Compound & Symmetry & System & Method & Remark & Isotropic hyperfine coupling constant of ¹⁷⁷Hf [MHz] & Axial part (A∥ − A$_{iso}$)/2 of the ¹⁷⁷Hf hyperfine tensor [MHz] \\
\hline
monoclinic HfO2 & P21/c & Ba on Hf's site next to a vacancy of O, charge -3, spin 1/2, on the O site with 3 Hf at a mean 2.08 Å, about C1 symmetry, nucleus: Hf with 6 O at 2.02 to 2.32 Å, 3.25 Å from the atom with the most spin & r2SCAN on HSE06 geometries & hardly checked against measurements for such a metal; the orbital term is left out, and may be large; the isotropic part lacks core polarization & 17.5 & 4.47 \\